[PET-OMat-S (machine-learned potential)] Zn-Ag-In compound ZnAgIn (P4/nmm): stiffness matrix element C11 = 49.67 GPa, stiffness matrix element C12 = 65.22 GPa, stiffness matrix element C13 = 39.37 GPa, stiffness matrix element C33 = 133.8 GPa, stiffness matrix element C44 = 24.35 GPa
[PET-OMat-S (machine-learned potential)] Au-Cu-In compound AuCu2In (I-4m2): stiffness matrix element C11 = 118.7 GPa, stiffness matrix element C12 = 120.9 GPa, stiffness matrix element C13 = 93.63 GPa, stiffness matrix element C33 = 157.8 GPa, stiffness matrix element C44 = 34.07 GPa